WRh5 (P-62m), (10-10) surface, 16.3 Å film by r²SCAN => E$_{vac}$ − E$_F$ 4.45 eV
rubidium silver fluoride RbAgF$_2$ (R-3m), (10-10) face, 4.7 Å thick film by r²SCAN => electron affinity χ 2.25 eV
(100) intermetallic Pu$_2$Pd$_2$In surface (P4/mbm), 3.7 Å thick film by HSE (remark: not the ground state) => E$_{vac}$ − E$_F$ 2.88 eV
barium aluminum gallium oxide BaAlGa$_3$O$_7$ (P6$_3$) by HSE => atomic volume 12.4 Å³ per atom
intermetallic BaCaMg$_2$Bi$_4$ (Imma) by DFT-LDA (remark: doubtful: it includes the strain energy of another functional's geometry) => formation energy from the elements -0.62 eV atom⁻¹
FrHO (Cmc2$_1$) by GGA-PBEsol => B$_0$ 23 GPa
intermetallic Ti$_5$RhPd$_4$ (P4/mmm) by PET-OMat-S (machine-learned potential) => min. optical phonon freq. at Γ (imag. as negative) 47.41 cm-1
W2Si3Ge (Amm2) by RPA@r²SCAN => formation energy from the elements 0.10 eV atom⁻¹
K$_2$H$_6$PbO$_6$ (R-3), Se dopant on an O site ($\mathrm{Se_{O}}$), 1/24 substitution by HSE => theoretical widest gap in the density of states around E$_F$ 2.530 eV, theoretical gap between the highest occupied and lowest unoccupied levels 2.530 eV
(110) intermetallic Fe$_3$PtPd$_2$ surface (Pmmm), 6.5 Å thick film by BEEF-vdW => electronic density of states near the Fermi level (within about 0.2 eV) 0.878 states/eV per atom, highest spin moment of any atom 3.070 μ_B
indium(I) tetraiodoindate(III), slab cut parallel to the (001) plane, thickness ≈ 11 Å, Br substituted for the outermost I by GGA-PBEsol => mean nearest-neighbor separation 2.767 Å, thickness between the outermost atoms 9.460 Å, nearest-neighbor distance between a substituted site and the rest of the film 2.528 Å
intermetallic Co$_4$PdPt$_3$ (Cm) by EAM (force field) => B$_0$ 232 GPa
magnesium aluminium oxide (Cmcm), Pt dopant on an Al site ($\mathrm{Pt_{Al}}$), 1/12 substitution by r²SCAN => total spin moment per cell 1 μ_B, highest spin moment of any atom 0.575 μ_B
Ti6ZnTe2 (P-62m), (10-10) surface, 18.3 Å film by v2-sregTM => E$_{vac}$ − E$_F$ 3.76 eV
CuRa$_2$PoO$_6$ (Fm-3m), neutral Cu vacancy ($\mathrm{V_{Cu}}$), 40-site supercell by HSE => electronic density of states near the Fermi level (within about 0.4 eV) 0.254 states/eV per atom
layered lithium niobite, W dopant on a Nb site ($\mathrm{W_{Nb}}$), 1/8 substitution by GGA-PBEsol => theoretical widest gap in the density of states around E$_F$ 1.515 eV, theoretical gap between the highest occupied and lowest unoccupied levels 0.000 eV
(100) AlAg$_2$BO$_4$ surface (I-4), 12.0 Å thick film by DFT-LDA => E$_{vac}$ − E$_{VBM}$ 5.84 eV
(11-20) Sc$_2$SbTe surface (P6$_3$/mmc), 6.1 Å thick film by HSE => theoretical VBM–CBM gap 0.00 eV
intermetallic La$_5$Ag$_2$Sn (I4/mcm) by mTASK => electronic density of states near the Fermi level (within about 0.4 eV) 0.909 states/eV per atom
PdNiF6 (R-3), (11-20) surface, 4.9 Å film by GGA-PBEsol => theoretical VBM–CBM gap 0.54 eV
CuBSSe (I2$_1$2$_1$2$_1$) by r²SCAN (remark: doubtful: two programs disagree under PBEsol) => m$_e$* 0.42 m_e
iridium copper boride IrCuB (Fdd2), neutral native Cu interstitial ($\mathrm{Cu_{i}}$), 24-atom simulation cell, with respect to the elemental phases by HSE (remark: doubtful: it includes the strain energy of another functional's geometry) => E$_f$ 1.65 eV
intermetallic Ru$_3$Co$_2$Ni (P3m1) by HSE => net magnetization 0.85 μB/atom
(010) intermetallic IrCo$_5$Al$_6$ surface (Cmmm), 12.1 Å thick film by HSE => electronic density of states near the Fermi level (within about 0.2 eV) 0.273 states/eV per atom
(100) intermetallic Ag$_4$ZnIn$_2$ surface (C2/m), 11.6 Å thick film by r²SCAN => surface energy γ 0.77 J m⁻²
CsFeGaF6 (P312) by GGA-PBEsol => B$_0$ 35 GPa
intermetallic V$_3$Co$_7$ (C2/m) by PBEsol+SOC => electronic density of states near the Fermi level (within about 0.2 eV) 0.980 states/eV per atom
intermetallic V$_3$Au$_2$ (I4/mmm) by PET-MAD-S 1.6 (machine-learned potential) => formation energy from the elements -0.08 eV atom⁻¹
CrRu5Al4 (P4/mmm), (110) surface, 4.2 Å film by r²SCAN+rVV10 (remark: doubtful) => electronic density of states near the Fermi level (within about 0.2 eV) 0.810 states/eV per atom, near-E$_F$ spin polarization -3.03 %, highest spin moment of any atom 2.774 μ_B
Zr4NiP (P4/mcc), (101) surface, 4.1 Å film by GGA-PBEsol => surface energy γ 1.85 J m⁻²
Ga$_6$P$_2$As$_3$Sb (Pmm2), neutral As vacancy ($\mathrm{V_{As}}$) (site 2 of 2), 24-site supercell by r²SCAN => average displacement of first-nearest-neighbor atoms away from the defect site -0.244 Å, largest displacement magnitude among host-lattice atoms 0.962 Å
intermetallic PdCu$_5$Ag$_3$ (Imm2) by GGA-PBEsol => electronic density of states near the Fermi level (within about 0.4 eV) 0.288 states/eV per atom, energy of mixing ΔE$_{mix}$ (reference states: PdCu$_8$ and PdAg$_8$, both in space group I4/mmm) 72.03 meV atom⁻¹